Calculated properties

formula; space group; case; method; remark; formation enthalpy [eV]
C5 Ti8; R-3m; neutral titanium interstitial (Ti(i)), 26-atom supercell, C-rich conditions; PET-OMat-S (machine-learned potential); -; 6.10
C4 Mo2 Si1 Ti1; P3m1; neutral carbon vacancy (V(C)) (site 6 of 8), 48-atom cell, μi = μi(pure element); r²SCAN; -; 0.65
Al4 As3 P1; Amm2; neutral interstitial copper atom (Cu(i)), 32-atom cell, μi = μi(pure element); PET-OMat-S (machine-learned potential); -; 1.39
Co1 Ni1 Si4; R-3m; neutral silicon vacancy (V(Si)) (10-fold site), 24-atom cell, μi = μi(pure element); LDA; doubtful: it includes the strain energy of another functional's geometry; 2.50